formula; case; method; remark; result
clean NiAl(110) surface; "reaction MoO2Cl2 → MoOCl2* + O* at a full inhibitor layer of butanethiol (bound by BuSH → C4H9S* + ½ H2; 6.5 per nm²), lateral cell area: 0.92 nm²"; rev-vdW-DF2//r2SCAN+rVV10; "not checked against measurements; includes a rearrangement of the surface; the inhibitors move aside, over an unknown barrier"; ΔE_rxn (separated reactants → adsorbed products) 0.07 eV
low-cristobalite SiO2(101) carrying 4.9 surface-bound Cl per nm²; reaction Cl* + Hf(MeCp)2Me(OMe) → OMe* + Hf(MeCp)2MeCl (Hf(MeCp)2Me(OMe) = methoxo(methyl)bis(methylcyclopentadienyl)hafnium), lateral cell area 1.63 nm², under 10 Pa of gas; transition-state theory on ωB97M-V//r2SCAN+rVV10; "r2SCAN+rVV10 missed its lab check on sticking probabilities; a higher saddle may lie on the way; an unconfirmed saddle; from a constrained structure, not a true saddle"; "log10 of the net turnover frequency in s⁻¹ at 150 °C, neglecting competing reactions -5.8; log10 of the net turnover frequency in s⁻¹ at 250 °C, neglecting competing reactions -5.5; log10 of the net turnover frequency in s⁻¹ at 350 °C, neglecting competing reactions -5.3; log10 of the net turnover frequency in s⁻¹ at 450 °C, neglecting competing reactions -5.1"
clean (111) surface of copper; "reaction C5H7N2* + H2 → IMe + H* at a full inhibitor layer of 1,3-dimethylimidazol-2-ylidene (bound by IMe → C5H7N2* + ½ H2; 3.4 per nm²), lateral cell area: 1.48 nm²"; rev-vdW-DF2//r2SCAN+rVV10; "r2SCAN+rVV10 missed its lab check on layers' densities and losses; a higher saddle may lie on the way"; "transition-state energy relative to the adsorbed state 0.95 eV; ΔE‡ relative to the separated reactants 0.89 eV; max ΔE‡ from a minimum on the path 0.83 eV"
amorphous HfO2 with 6.7 F per nm²; "tricarbonyl(trimethylenemethane)ruthenium adsorbed on a full inhibitor layer of butanethiol (bound by BuSH + F* → C4H9S* + HF; 4.2 per nm²), 1.19 nm² cell, gas at 10 Pa"; transition-state theory on optB88-vdW//r2SCAN+rVV10; "not checked against measurements; one patch of a glass that a learned potential made; the slab has a lower form; with estimated vibrations"; log₁₀ of the equilibrium fractional surface coverage of the undissociated molecule at 250 °C, reactions excluded -6.0
clean TiN(100) surface; "diethylzinc adsorbed on a full inhibitor layer of aniline (bound by aniline → C6H6N* + ½ H2; 4.5 per nm²), less one molecule per cell,, lateral cell area 1.78 nm², under 10 Pa of gas"; transition-state theory on r2SCAN+rVV10; "not checked against measurements; its electronic state is in doubt; with estimated vibrations"; log₁₀ of the equilibrium fractional surface coverage of the undissociated molecule at 250 °C, reactions excluded -4.0
clean (0001) surface of ruthenium; "tricarbonyl(trimethylenemethane)ruthenium adsorbed on a full inhibitor layer of butyl(dimethylamino)dimethylsilane (bound by SiMe2(nBu)(NMe2) → SiC8H20N* + ½ H2; 1.9 per nm²), less one molecule per cell,, lateral cell area: 1.57 nm²"; r2SCAN+rVV10; not checked against measurements; non-dissociative adsorption energy (negative if bound) -3.97 eV
amorphous Al2O3 with 7.2 OH per 100 Å² of surface; "(cyclopentadienyl)indium adsorbed on a full inhibitor layer of aniline (bound by aniline + OH* → C6H6N* + H2O; 4.5 per nm²), less one molecule per cell,, lateral cell area 1.11 nm², under 10 Pa of gas"; transition-state theory on r2SCAN+rVV10; "not checked against measurements; one patch of a glass that a learned potential made; the slab has a lower form; with estimated vibrations"; log₁₀ of the equilibrium fractional surface coverage of the undissociated molecule at 250 °C, reactions excluded -8.6
model ruthenium native oxide, disordered RuO2 on Ru(0001), OH density 3.8 per nm²; "reaction Mo(NMe2)4 → C8H23MoN4* + H* (by C-H scission; Mo(NMe2)4 = tetrakis(dimethylamido)molybdenum), lateral cell area: 1.57 nm²"; rev-vdW-DF2//r2SCAN+rVV10; "r2SCAN+rVV10 missed its lab check on barriers; its electronic state is in doubt; one patch of a glass that a learned potential made"; ΔE‡ relative to the separated reactants -2.22 eV
clean (110) surface of tungsten; "WCl5 adsorbed on a full inhibitor layer of aniline (bound by aniline → C6H6N* + ½ H2; 2.7 per nm²), less one molecule per cell,, lateral cell area: 1.48 nm²"; optB88-vdW//r2SCAN+rVV10; not checked against measurements; non-dissociative adsorption energy (negative if bound) -4.54 eV
bare Cu(111) vs. amorphous Al2O3 at an F density of 7.2 nm⁻²; initial uptake of tetrakis(tert-butoxo)hafnium with no inhibitor, gas-phase precursor at a pressure of 10 Pa; transition-state theory on rev-vdW-DF2//r2SCAN+rVV10 (no better than guessing on published processes); "this method missed its lab check on sticking probabilities; first steps on ideal surfaces, not a film's selectivity; one patch of a glass that a learned potential made; the slab has a lower form; this approach missed its lab check on selectivity; uptake on fluorinated Al2O3 may be too high"; common logarithm of the uptake-rate ratio Cu(111)/fluorinated Al2O3 at 150 °C -5.1
(0001) surface of wurtzite CoO bearing 5.7 bridging OH groups per square nanometre, representing cobalt native oxide; "reaction Ru(tmm)(CO)3 → Ru(tmm)(CO)2* + CO (Ru(tmm)(CO)3 = tricarbonyl(trimethylenemethane)ruthenium) at a full inhibitor layer of butanethiol (bound by BuSH + OH* → C4H9S* + H2O; 5.7 per nm²), lateral cell area 1.40 nm², under 10 Pa of gas"; transition-state theory on r2SCAN+rVV10; "not checked against measurements; a structure isn't fully relaxed; from a constrained structure, not a true saddle; with estimated vibrations"; "log10 of the pre-exponential factor for the reaction from the adsorbed state in s⁻¹ at 250 °C 13.0; log10 of the rate constant from the adsorbed state in s⁻¹ at 250 °C -62.0"
OH- and H-passivated Si(100)-(2×1) with one of each on every dimer and the OH groups lined up on a single side of the row; "reaction O-[C3H9Si]* + HfCl4 → O-HfCl3* + [C3H9Si]Cl at a full inhibitor layer of (dimethylamino)trimethylsilane (bound by SiMe3(NMe2) + H* → SiC3H9* + C2H7N; 3.4 per nm²), lateral cell area 1.18 nm², under 10 Pa of gas"; transition-state theory on ωB97M-V//r2SCAN+rVV10; "not checked against measurements; from a constrained structure, not a true saddle; the final products' energy is unknown; with estimated vibrations"; "log10 of the net turnover frequency in s⁻¹ at 150 °C, neglecting competing reactions -33.9; log10 of the net turnover frequency in s⁻¹ at 250 °C, neglecting competing reactions -27.6; log10 of the net turnover frequency in s⁻¹ at 350 °C, neglecting competing reactions -23.4"
non-crystalline Si3N4 with 4.3 surface NH2 and 4.3 surface NH per square nanometer; "reaction [C2H4S2]H* + Hf(NMe2)4 → [C2H4S2]Hf(NMe2)3* + HNMe2 (Hf(NMe2)4 = tetrakis(dimethylamido)hafnium) at a full inhibitor layer of 1,2-ethanedithiol (bound by ethanedithiol + NH2* → C2H5S2* + NH3; 3.4 per nm²), less one molecule per cell,, lateral cell area: 1.16 nm²"; HSE06-D3(BJ)//r2SCAN+rVV10; "not checked against measurements; its edge-sharing tetrahedra may be unusually reactive; one patch of a glass that a learned potential made; the reference layer relaxed to a lower form; the slab has a lower form"; "ΔE‡ relative to the separated reactants -0.76 eV; transition-state energy relative to the adsorbed state 0.27 eV; ΔE_rxn (separated reactants → adsorbed products) -1.76 eV; E(separated products) − E(separated reactants) -1.26 eV"
hydroxylated w-ZnO(0001) with 5.6 bridging OH nm⁻²; "reaction O-[C3H9Si]* + MoO2Cl2 → O-MoOCl2(O[C3H9Si])* at a full inhibitor layer of (dimethylamino)trimethylsilane (bound by SiMe3(NMe2) + H* → SiC3H9* + C2H7N; 2.8 per nm²), less one molecule per cell,, lateral cell area: 1.44 nm²"; HSE06-D3(BJ)//r2SCAN+rVV10; "not checked against measurements; an unconfirmed saddle; other bonds change too; the polar slab has an unscreened field"; "ΔE‡ relative to the separated reactants -0.15 eV; transition-state energy relative to the adsorbed state 2.41 eV"
clean (110) surface of molybdenum; "reaction MoCl5 → MoCl5* (between the inhibitors) at a full inhibitor layer of hexanethiol (bound by HexSH → C6H13S* + ½ H2; 5.9 per nm²), less one molecule per cell,, lateral cell area 1.54 nm², under 10 Pa of gas"; transition-state theory on optB88-vdW//r2SCAN+rVV10; "not checked against measurements; from a constrained structure, not a true saddle; its electronic state is in doubt; the inhibitors move aside, over an unknown barrier; the reference layer relaxed to a lower form; the top may be a constrained point on the way into the layer; with estimated vibrations"; log10 of the reverse rate constant in s⁻¹ at 400 °C -7.1
p(2×2) asymmetric-dimer structure of clean Ge(100); reaction PH2(tBu) → PH2* + tBu* (PH2(tBu) = (tert-butyl)phosphine), lateral cell area 1.28 nm², under 10 Pa of gas; transition-state theory on rev-vdW-DF2//r2SCAN+rVV10; "this method missed its lab check on sticking probabilities; a higher saddle may lie on the way; a lower path may exist; a structure isn't fully relaxed; an approximate top, which may be no true saddle; the product may have a lower form; with estimated vibrations"; "log10 of the net turnover frequency in s⁻¹ at 150 °C, neglecting competing reactions -9.9; log10 of the net turnover frequency in s⁻¹ at 250 °C, neglecting competing reactions -7.3; log10 of the net turnover frequency in s⁻¹ at 350 °C, neglecting competing reactions -6.2; log10 of the net turnover frequency in s⁻¹ at 450 °C, neglecting competing reactions -5.3"
hydrogen-passivated Si0.5Ge0.5(100)-(2×1) surface with a single H on every dimer atom; reaction Si-H* + MoO2Cl2 → Si-(MoO2Cl2·H)*, lateral cell area: 1.22 nm²; optB88-vdW//r2SCAN+rVV10; "r2SCAN+rVV10 missed its lab check on barriers; one random arrangement of the alloy"; "transition-state energy relative to the adsorbed state 0.63 eV; ΔE‡ relative to the separated reactants 0.09 eV"
NiSi(010) without adsorbates, in the Pnma convention that takes b as the shortest axis; "reaction [C4H9S]* + MoO2Cl2 → Cl* + [C4H9S]MoO2Cl at a full inhibitor layer of butanethiol (bound by BuSH → C4H9S* + H*; 4.4 per nm²), lateral cell area: 1.13 nm²"; optB88-vdW//r2SCAN+rVV10; "not checked against measurements; from a constrained structure, not a true saddle; the products lie above the transition state; the slab has a lower form; the top is only an upper limit; the top may be a constrained point on the way into the layer"; ΔE‡ relative to the separated reactants -0.38 eV